Simulation summary

When a (11$\bar{2}$0)-oriented surface of ZrHfN$_{2}$ (P$\bar{6}$m2, hexagonal) (thickness t = 6.3 Å) is calculated with DFT-PBEsol, the surface energy is 2.76 J/m².

When a (001)-oriented surface of CuMgAs (P4/nmm, tetragonal) (thickness t = 12.6 Å) is calculated with DFT-PBE, the surface energy is 0.55 J/m².

When a (10$\bar{1}$0)-oriented surface of HgS (P6$_{3}$mc, hexagonal) (thickness t = 7.4 Å) is calculated with DFT-PBE, the surface energy is 0.17 J/m².

When a (010)-oriented surface of NiSi (Pmmn, orthorhombic) (thickness t = 11.5 Å) is calculated with DFT-r2SCAN (remark: doubtful: it includes the strain energy of another functional's geometry), the surface energy is 1.79 J/m².

We ran DFT-PBE on a (001)-oriented surface of Al$_{2}$ScInO$_{6}$ (P2$_{1}$/c, monoclinic) (thickness t = 7.7 Å) and found that its surface energy is 1.25 J/m².

When a (010)-oriented surface of orthorhombic NiGe (thickness t = 3.4 Å) is calculated with PET-OMat-S (machine-learned potential), the surface energy is 1.09 J/m².

When a (100)-oriented surface of ZnPdMgCa$_{2}$ (Imm2, orthorhombic) (thickness t = 4.4 Å) is calculated with PET-MAD-S 1.6 (machine-learned potential), the surface energy is 0.79 J/m².

When a (101)-oriented surface of IrCoSi$_{4}$ (P4/mmm, tetragonal) (thickness t = 12.8 Å) is calculated with vdW-DF (remark: doubtful: it includes the strain energy of another functional's geometry), the surface energy is 1.07 J/m².

When a (11$\bar{2}$0)-oriented surface of Cd$_{2}$SSe (P3m1, trigonal) (thickness t = 4.2 Å) is calculated with DFT-PBEsol, the surface energy is 0.30 J/m².

We ran MACE-MPA-0 (machine-learned potential) on a (110)-oriented surface of ZnMg$_{3}$O$_{4}$ (P4/mmm, tetragonal) (thickness t = 4.2 Å) and found that its surface energy is 0.70 J/m².

When a (10$\bar{1}$0)-oriented surface of Ga$_{3}$In$_{2}$AlAs$_{6}$ (P31m, trigonal) (thickness t = 18.4 Å) is calculated with DFT-PBEsol, the surface energy is 0.54 J/m².

When a (110)-oriented surface of VYSi$_{2}$ (Pmc2$_{1}$, orthorhombic) (thickness t = 9.2 Å) is calculated with PET-OMat-S (machine-learned potential), the surface energy is 1.00 J/m².

We ran PET-OMat-S (machine-learned potential) on a (100)-oriented surface of AlGa$_{2}$AsSb$_{2}$ (Imm2, orthorhombic) (thickness t = 6.4 Å) and found that its surface energy is 0.53 J/m².

When a (11$\bar{2}$0)-oriented surface of AlInO$_{3}$ (R3c, rhombohedral) (thickness t = 7.7 Å) is calculated with DFT-PBE (remark: doubtful: it includes the strain energy of another functional's geometry), the surface energy is 1.23 J/m².

When a (010)-oriented surface of cotunnite (PbCl$_{2}$) (thickness t = 6.7 Å) is calculated with DFT (LDA) (remark: doubtful: it includes the strain energy of another functional's geometry), the surface energy is 0.29 J/m².

When a (100)-oriented surface of famatinite-type Cu$_{3}$SbSe$_{4}$ (thickness t = 5.7 Å) is calculated with DFT-PBE, the surface energy is 0.45 J/m².

When a (001)-oriented surface of Cu$_{2}$Co (I4/mmm, tetragonal) (thickness t = 22.5 Å) is calculated with RPBE (remark: doubtful: it includes the strain energy of another functional's geometry), the surface energy is 1.26 J/m².

When the (110) surface of rock-salt BaS (Fm-3m) (9.1 Å film) is calculated with PET-OMat-S (machine-learned potential), the surface energy is 0.61 J/m².

We ran PW91 on a (10$\bar{1}$0)-oriented surface of wurtzite BN (thickness t = 4.4 Å) (remark: doubtful: it includes the strain energy of another functional's geometry) and found that its surface energy is 0.22 J/m².

We ran MACE-MPA-0 (machine-learned potential) on the (010) surface of NbW2 (Fmmm) (9.1 Å film) and found that its surface energy is 2.96 J/m².

We ran WC on a (001)-oriented surface of B1 PbS (thickness t = 14.9 Å) (remark: doubtful: it includes the strain energy of another functional's geometry) and found that its surface energy is 0.33 J/m².

When a (100)-oriented surface of Pt2Mo-type Ni$_{2}$V (Immm, orthorhombic) (thickness t = 3.7 Å) is calculated with DFT-r2SCAN, the surface energy is 2.84 J/m².

We ran PBEsol+D3(BJ) on a (100)-oriented surface of SnCu$_{2}$Ag (Ama2, orthorhombic) (thickness t = 4.4 Å) (remark: doubtful: it includes the strain energy of another functional's geometry) and found that its surface energy is 1.71 J/m².

When the (111) surface of Li2O (Fm-3m) (13.2 Å film) is calculated with DFT (LDA) (remark: doubtful: it includes the strain energy of another functional's geometry), the surface energy is 0.83 J/m².

When a (110)-oriented surface of B2 AlPd (thickness t = 12.9 Å) is calculated with DFT-PBEsol, the surface energy is 1.40 J/m².

When a (11$\bar{2}$0)-oriented surface of Zn$_{2}$SeS (P3m1, trigonal) (thickness t = 9.7 Å) is calculated with r2SCAN+rVV10 (remark: doubtful: it includes the strain energy of another functional's geometry), the surface energy is 0.53 J/m².

We ran PET-OMAD-S (machine-learned potential) on a (100)-oriented surface of TiSi (Cmmm, orthorhombic) (thickness t = 3.6 Å) and found that its surface energy is 1.61 J/m².

We ran DFT (LDA) on a (0001)-oriented surface of AuAg$_{3}$S$_{2}$ (R32, rhombohedral) (thickness t = 11.0 Å) and found that its surface energy is 0.94 J/m².

When the (001) surface of MnP-type CrP (Pnma) (11.9 Å film) is calculated with MACE-MPA-0 (machine-learned potential), the surface energy is 1.98 J/m².

We ran DFT-PBE on a (0001)-oriented surface of A-Gd$_{2}$O$_{3}$ (thickness t = 11.7 Å) (remark: doubtful: it includes the strain energy of another functional's geometry) and found that its surface energy is 0.63 J/m².

When the (11-20) surface of TiSiC2 (P3m1) (9.7 Å film) is calculated with DFT-PBE, the surface energy is 1.81 J/m².

We ran PET-OMAD-S (machine-learned potential) on the (0001) surface of beta-MoSi2 (P6222) (6.6 Å film) and found that its surface energy is 2.02 J/m².